Simulation summary

crystal; space group; case; theory; remark; result
the gas-phase reaction Ti(OMe)3(OiPr) → TiH(OMe)3 + Me2CO; -; -; transition-state theory on ωB97M(2)//PBE0-D3(BJ); "not checked against measurements; the saddle lies below the separated products"; "log10 of the high-pressure rate constant in s⁻¹ (200 °C) -8.4; log10 of the high-pressure rate constant in s⁻¹ (300 °C) -4.6; log10 of the high-pressure rate constant in s⁻¹ (400 °C) -1.9"
gas-phase reaction SiH2(NEt2)2 → SiH2(NHEt)(NEt2) + C2H4; -; -; CCSD(T)//PBE0-D3(BJ); not checked against measurements; reaction enthalpy at 298 K 70.6 kJ/mol
m-hafnia; -; Cr interstitial (Cr_i); DFT-r2SCAN; a lower state may be missing; "local moment on the Cr atom (charge 0, in its PAW sphere) 1.93 μB; local moment on the Cr atom (charge -2, in its PAW sphere) 1.78 μB"
Y2Mo3Si4; P21/c, #14; geometry optimized at the r²SCAN level, axis convention c < a < b; r2SCAN + SOC + Boltzmann transport with a constant mean free path; the same calculation in r2SCAN missed its lab check; "apparent carrier density from the size of the mean Hall coefficient at 295 K 0.421 ×10²² cm⁻³; Hall mobility at 295 K per nm of mean free path 2.71 cm²/(V s)"